Calculated properties

Within r²SCAN, Ni4In3Sn3 (P3m1) (remark: doubtful) is found to have a density of states within about 0.2 eV of the Fermi level of 0.408 states/eV per atom.

C12H11Cl3CoN6 (P-1) was studied in HSE06+D3(BJ), where its net moment equals 0.09 μB per atom.

Cu₂GaAlS₄ (I4̄, tetragonal) (+1.5% [110] uniaxial strain) was studied in GGA-PBEsol, where its calculated band gap equals 1.22 eV.

Within r²SCAN+D3(BJ), LuCl3 (Pmmn) is found to have a median energy of the optical transitions of 9.364 eV.

IrCo₂Ni₂ (C2/m, monoclinic) was studied in LDA, where its density of states within about 0.2 eV of the Fermi level equals 1.456 states/eV per atom, its spin polarisation near the Fermi level equals -30.96 % and its largest spin moment on one atom equals 1.552 μB.

Within r²SCAN, Ca2AlGaN2 (Pmma) is found to have a density of 3.546 g/cm³ and a mean distance to the nearest neighbour of 2.027 Å.

CoNiPd₂ (P6̄m2, hexagonal) was studied in r²SCAN+rVV10, where its density of states within about 0.2 eV of the Fermi level equals 0.974 states/eV per atom, its spin polarisation near the Fermi level equals -72.49 % and its largest spin moment on one atom equals 2.129 μB.

PbHg₂Zn₃Se₆ (Pmm2, orthorhombic) was studied in Hartree-Fock, where its median energy of the optical transitions equals 11.09 eV.

Mn₂Co₃Si (P3̄m1, trigonal) was studied in rMS-RPBEl, where its net moment equals 1.50 μB per atom.

Within r²SCAN+D3(BJ), NbMoS₂Se₂ (R3m, rhombohedral) is found to have a volume of 19.6 Å³ per atom.

Within PET-MAD-S 1.6 (machine-learned potential), Li₂Se₂AsPS₂ (Pm, monoclinic) is found to have an energy of formation of -0.67 eV per atom.

ZnAl₂S₂TeSe (P1, triclinic) (at the lattice parameters of ZnGa₂S₂TeSe) was studied in GGA-PBEsol, where its mean electron mass equals 0.25 electron masses.

Within rev-vdW-DF2, Nb₂Pt₃S₆Se₄ (P3m1, trigonal) is found to have an energy of formation of -0.64 eV per atom.

Within vdW-DF-C09, Ir₂InB (Cmcm, orthorhombic) is found to have a density of states within about 0.2 eV of the Fermi level of 0.302 states/eV per atom.

Within r²SCAN+SOC, Mg₂RhAl₃ (R3̄m, rhombohedral) (at p = 10 GPa) is found to have a calculated band gap of 0.00 eV.

Within r²SCAN, Zr₂WTi₂C₅ (R3̄m, rhombohedral) (at p = 16 GPa) is found to have a change in volume of -5.217 %.

PtPd2Se6 (C2/m) was studied in r²SCAN-L (remark: doubtful: it includes the strain energy of another functional's geometry), where its energy of formation equals -0.32 eV per atom.

Within PET-OMAD-S (machine-learned potential), Ag₂AuAl (P4/mmm, tetragonal) is found to have a lowest optical phonon at the zone centre (negative if imaginary) of 71.77 cm⁻¹.

Within PET-OMat-S (machine-learned potential), Ti₂MnFe (Pm3̄m, cubic) is found to have a shear modulus (Hill average) of 73.36 GPa, a Young's modulus (Hill average) of 193.1 GPa, a highest zone-centre vibration of the computed cell of 332.6 cm⁻¹, an energy relative to the Fm-3m order of -2.313 meV/atom, a Poisson's ratio (Hill average) of 0.316 and a longitudinal speed of sound in a polycrystal of 6.448 km/s.

AuCo₂Sn₂ (Pmma, orthorhombic) was studied in r²SCAN, where its net moment equals 0.22 μB per atom.

Sc₃CoPt₂ (P4/mmm, tetragonal) ((001) plane strained biaxially by +1.5%) was studied in LDA, where its density of states within about 0.2 eV of the Fermi level equals 0.696 states/eV per atom.

Co3Ga (Fm-3m) was studied in PBEsol+DMFT, where its calculated band gap equals 0.00 eV.

BaCuTiH₆ (F4̄3m, cubic) was studied in GGA-PBEsol, where its lattice constant a equals 7.552 Å, its density equals 3.929 g/cm³, its mean distance to the nearest neighbour equals 1.940 Å, its shortest distance from H to its first shell of neighbours equals 1.836 Å and its longest distance from H to its first shell of neighbours equals 1.940 Å.

Zr₂IrRu₃ (R3̄m, rhombohedral) was studied in r²SCAN, where its volume equals 16.5 Å³ per atom.